Simulation summary

PBEsol predicts that the neutral V$_\text{Ga}$ defect in ordered Al$_{0.5}$Ga$_{0.5}$P (space group P$\bar{4}$m2) (32-atom cell) has an avg. 1NN radial relaxation around the defect (+ outward, − inward) of -0.114 Å and a max. displacement of host atoms of 0.115 Å.
PBEsol gives the neutral Ge$_\text{Si}$ defect (site 2 of 3) in ordered SnGe$_{0.5}$Si$_{1.5}$N$_4$ (space group Pm) (28-atom cell) an avg. 1NN radial relaxation around the defect (+ outward, − inward) of 0.083 Å and a max. displacement of host atoms of 0.100 Å.
PBEsol gives the neutral Co$_\text{Ti}$ defect (site 1 of 2) in CoNiTi$_2$O$_6$ (space group R3) (40-atom cell) (remark: not the ground state) an avg. 1NN radial relaxation around the defect (+ outward, − inward) of -0.018 Å and a max. displacement of host atoms of 0.116 Å.
PBE predicts that the neutral Mg$_\text{Zn}$ defect in ordered Mg$_{0.5}$Zn$_{0.5}$O (space group R$\bar{3}$m) (28-atom cell) has an avg. 1NN radial relaxation around the defect (+ outward, − inward) of -0.029 Å and a max. displacement of host atoms of 0.029 Å.
PBE predicts that the neutral V$_\text{S}$ defect (next to 3 Cd and 1 Zn) in ordered Cd$_{0.5}$Zn$_{0.5}$S (space group P3m1) (36-atom cell) has an avg. 1NN radial relaxation around the defect (+ outward, − inward) of -0.268 Å and a max. displacement of host atoms of 0.568 Å.
PBEsol predicts that a neutral In-on-Ga antisite in InGaAl2N4 (space group Pm) (32-atom cell) has an avg. 1NN radial relaxation around the defect (+ outward, − inward) of 0.154 Å and a max. displacement of host atoms of 0.160 Å.
r2SCAN predicts that the neutral V$_\text{Ag}$ defect in L12 Cu$_3$Ag (space group Pm$\bar{3}$m) (32-atom cell) has an avg. 1NN radial relaxation around the defect (+ outward, − inward) of -0.076 Å and a max. displacement of host atoms of 0.076 Å.
rVV10 predicts that the neutral Se$_\text{Te}$ defect (site 6 of 7) in ordered WSe$_{0.25}$Te$_{1.75}$ (space group P3m1) (36-atom cell) has an avg. 1NN radial relaxation around the defect (+ outward, − inward) of -0.082 Å and a max. displacement of host atoms of 0.083 Å.
PBE predicts that the neutral La$_\text{Pt}$ defect (next to 4 Bi, 1 La and 3 Lu) in LuLaPt$_2$Bi$_2$ (space group R3m) (24-atom cell) has an avg. 1NN radial relaxation around the defect (+ outward, − inward) of 0.175 Å and a max. displacement of host atoms of 0.270 Å.
r2SCAN gives the neutral V$_\text{As}$ defect (site 4 of 5) in ordered Ga$_{0.4}$In$_{0.6}$As (space group Cm) (40-atom cell) an avg. 1NN radial relaxation around the defect (+ outward, − inward) of -0.126 Å and a max. displacement of host atoms of 0.774 Å.
PBEsol predicts that the neutral V$_\text{Ta}$ defect in HfTaSi$_2$ (space group R$\bar{3}$m) (28-atom cell) has an avg. 1NN radial relaxation around the defect (+ outward, − inward) of -0.288 Å and a max. displacement of host atoms of 0.291 Å.
r2SCAN gives the neutral V$_\text{Te}$ defect in Sn$_3$STe$_2$ (space group P$\bar{3}$m1) (24-atom cell) an avg. 1NN radial relaxation around the defect (+ outward, − inward) of -0.186 Å and a max. displacement of host atoms of 0.550 Å.